DFT results

InGaO2 [I4/mcm] / HSE06+D3 / theoretical least direct gap 1.25 eV / theoretical band gap with spin-orbit coupling 1.21 eV / density 6.19 g/cm³ / energy above competing phases 254 meV/atom